Calculated properties

1. clean W(110) vs. a-Si<sub>3</sub>N<sub>4</sub> bearing 4.3 NH<sub>2</sub>/nm² and 4.3 NH/nm², initial uptake of MoOF4 after the inhibitor bis(dimethylamino)dimethylsilane (100 Pa; a full layer wherever it stays), under 10 Pa of precursor: transition-state theory on rev-vdW-DF2//r2SCAN+rVV10 (no better than guessing on published processes) (remark: this method missed its lab check on sticking probabilities; first steps on ideal surfaces, not a film's selectivity; one patch of a glass that a learned potential made; the slab has a lower form; this approach missed its lab check on selectivity; uptake on W(110) is rough) lg of the substrate-to-substrate uptake rate ratio, W(110) divided by Si<sub>3</sub>N<sub>4</sub>, T = 250 °C 0.0, lg of the substrate-to-substrate uptake rate ratio, W(110) divided by Si<sub>3</sub>N<sub>4</sub>, T = 400 °C -0.2, lg of the substrate-to-substrate uptake rate ratio, W(110) divided by Si<sub>3</sub>N<sub>4</sub>, T = 550 °C 0.2